rhombohedral lithium manganese chloride LiMnCl₃ (space group No. 161)
functional: HSE06 hybrid DFT
spin-alignment-induced bandgap narrowing in HSE06: 0.68 eV
HSE06 band gap Eg for ferromagnetic ordering: 4.89 eV

cubic cesium iron gold fluoride Cs₂FeAuF₆ (space group No. 225)
functional: HSE06 hybrid DFT
spin-alignment-induced bandgap narrowing in HSE06: 0.20 eV
HSE06 band gap Eg for ferromagnetic ordering: 2.95 eV

Cs2MgMnF6 (space group R3m)
functional: HSE06 hybrid DFT
spin-alignment-induced bandgap narrowing in HSE06: 0.64 eV
HSE06 band gap Eg for ferromagnetic ordering: 5.43 eV

tetragonal potassium lithium iron fluoride KLi₂FeF₆ (space group No. 107)
functional: HSE06 hybrid DFT
spin-alignment-induced bandgap narrowing in HSE06: 0.69 eV
HSE06 band gap Eg for ferromagnetic ordering: 3.80 eV

rhombohedral bismuth iron fluoride BiFeF₆ (space group No. 148)
functional: HSE06 hybrid DFT
spin-alignment-induced bandgap narrowing in HSE06: 0.35 eV
HSE06 band gap Eg for ferromagnetic ordering: 3.84 eV

rhombohedral lead manganese fluoride PbMnF₆ (space group No. 148)
functional: HSE06 hybrid DFT
spin-alignment-induced bandgap narrowing in HSE06: 0.21 eV
HSE06 band gap Eg for ferromagnetic ordering: 1.18 eV

rhombohedral calcium manganite (space group No. 167)
functional: HSE06 hybrid DFT
spin-alignment-induced bandgap narrowing in HSE06: 0.87 eV
HSE06 band gap Eg for ferromagnetic ordering: 1.62 eV

rhombohedral manganese hexafluorozirconate (space group No. 148)
functional: HSE06 hybrid DFT
spin-alignment-induced bandgap narrowing in HSE06: 0.26 eV
HSE06 band gap Eg for ferromagnetic ordering: 5.68 eV